When MnCoZn6 in Fm-3m, #225 is calculated with r²SCAN, the mean distance to the nearest neighbour is 2.658 Å, the lattice constant a is 7.517 Å and the mean distance from the Co site to its 12 nearest neighbours is 2.658 Å.

We ran r²SCAN on Cd3Be2Se3Te2 in R3m, #160 (at 4 GPa) and found that its calculated band gap is 0.00 eV.

When FeCo2Pb in Fm-3m, #225 (on the lattice of FeCo2Ga) is calculated with r²SCAN, the bulk modulus is 376 GPa.

When Lu6ZnIn2 in P-62m, #189 is calculated with PET-OMat-S (machine-learned potential), the bulk modulus is 55 GPa.

When Na4AuI2Cl in P-1, #2 is calculated with PET-MAD-S 1.6 (machine-learned potential), the energy of formation is -1.32 eV/atom.

We ran GGA-PBEsol on Pd5Ag2S in I4mm, #107 (remark: without LO-TO splitting) and found that its top optical phonon is 351 cm-1.

When YAl in Cmcm is calculated with MACE-MPA-0 (machine-learned potential), the shear modulus (Hill average) is 28.56 GPa, the Young's modulus (Hill average) is 71.33 GPa, the Poisson's ratio (Hill average) is 0.249, the longitudinal speed of sound in a polycrystal is 4.650 km/s, the transverse speed of sound in a polycrystal is 2.689 km/s and the elastic Debye temperature is 306.5 K.

We ran r²SCAN on InSH in P-6m2, #187 (on the lattice of ScSH) and found that its bulk modulus is 170 GPa.

We ran PBEsol+SOC on Dy2CuGa in P4/mmm (-0.75% uniaxial strain along [001]) (remark: not the ground state) and found that its net moment is 2.30 μB/atom.

We ran N12 on BaSrAu2Sn in Imm2, #44 (Imm2 order with 47% unlike pairs) (remark: doubtful: it includes the strain energy of another functional's geometry) and found that its energy of formation is -0.61 eV/atom.

We ran TPSS on CaFeO2 in P4/mmm and found that its calculated band gap is 0.00 eV.

We ran GGA-PBEsol on YIn3AlN5 in Imm2, #44 (on the lattice of ScIn3AlN5) and found that its hole mass (harmonic mean over directions) is 0.606 m_e, its shear modulus (Hill average) is 39.81 GPa, its Young's modulus (Hill average) is 110.8 GPa, its Poisson's ratio (Hill average) is 0.392 and its longitudinal speed of sound in a polycrystal is 5.993 km/s.

We ran rev-vdW-DF2 on PbTa2O2F8 in P-1, #2 (on the lattice of PbV2O2F8) and found that its mean distance to the nearest neighbour is 1.933 Å and its mean distance from the Ta site to its first shell of neighbours is 1.740 Å.

When RuCo2CuRh2Al6 in Pmm2 is calculated with GGA-PBEsol, the volume is 12.5 Å³/atom.

When Fe3CoPtNi7 in Pmmm, #47 (-1% biaxial strain in the (001) plane) is calculated with r²SCAN, the density of states within about 0.4 eV of the Fermi level is 0.564 states/eV per atom, the spin polarisation near the Fermi level is -50.44 % and the largest spin moment on one atom is 3.133 μB.

We ran GGA-PBEsol on ScLiO2 in P63/mmc, #194 (remark: doubtful: two programs disagree under PBEsol) and found that its lowest optical phonon at the zone centre (negative if imaginary) is -134.2 cm⁻¹.